DFT results

| crystal | space group | method | remark | result |
|---|---|---|---|---|
| α-quartz-type BPO$_4$ | - | G0W0 with the Bethe-Salpeter equation (from r2SCAN) | estimated for the indirect exciton, with the direct one at 10.35 eV | calculated optical gap E$_{opt}$ from G_0W_0 plus the Bethe-Salpeter equation 10.20 eV |
| K$_2$SnO$_3$ | Pnma | G0W0 with the Bethe-Salpeter equation (from r2SCAN) | - | calculated optical gap E$_{opt}$ from G_0W_0 plus the Bethe-Salpeter equation 4.11 eV; lowest direct exciton energy (G0W0+BSE) 4.11 eV; calculated exciton binding energy included in the optical gap 0.80 eV |